First-principles data

scalar-relativistic r2SCAN gives an isolated neutral Be–La atom pair (beryllium projectile, lanthanum target at rest, energies in the laboratory system, classical scattering by the repulsive branch of the lowest state identified) (remark: not checked against measurements) a nuclear stopping power per unit atomic number density at 106 eV of 33.2 eV Å², a nuclear stopping power per unit atomic number density at 319 eV of 52.5 eV Å², a nuclear stopping power per unit atomic number density at 1065 eV of 77.7 eV Å² and a nuclear stopping power per unit atomic number density at 3195 eV of 95.8 eV Å².